Simulation summary

Within DFT-PBEsol, Bi2CrInO6 in R3 is found to have a Debye temperature from elastic constants of 331.6 K.

LaPd₅Sn₂ in I4/mmm was studied in PET-OMAD-S (machine-learned potential), where its Debye temperature from elastic constants equals 193.0 K.

Zr₂PtNiGe₂ in R3m was studied in DFT-PBEsol, where its Debye temperature from elastic constants equals 359.7 K.

NaGaS₂ in P3̄m1 was studied in DFT-PBEsol, where its Debye temperature from elastic constants equals 382.7 K.

Within DFT-PBEsol, ordered In₀.₈Al₀.₂P₀.₄As₀.₆ in R3m is found to have a Debye temperature from elastic constants of 280.5 K.

CsSiTe₃ in P1̄ was studied in HISS+SOC, where its Debye temperature from elastic constants equals 113.8 K.

Within BEEF-vdW, MgSiPBi in I2₁2₁2₁ is found to have a Debye temperature from elastic constants of 246.0 K.

Within DFT-PBEsol, CrNi₂Ag in P4/mmm is found to have a Debye temperature from elastic constants of 423.5 K.